Crystal, Symmetry, System, Method, Density of states within about 0.4 eV of the Fermi energy [states/eV per atom], Strain energy E_s [meV/atom], Mean in-plane stress σ_∥ (positive = tensile) [GPa]
Pd4GeSi, P-6, "-2.25% biaxial strain in the (0001) plane, other dimensions held", DFT (r2SCAN), 0.197, 20.42, -10.42